Simulation summary

carbon on the silicon site near the interface of SiO₂ with the polar faces of 4H-SiC (model 3) (Si-face (0001) 4H-SiC/a-SiO₂ interface 1, site 5.1 Å into the SiO₂, bonded to 4 O) was studied in r2SCAN (remark: one site in one model; one charge is only metastable; includes a wider rearrangement of the stack; its depth differs with its charge; the same calculation in HSE06 missed its lab check), where its position of the -1/-2 charge transition level relative to the valence-band maximum of 4H-SiC equals 3.27 eV.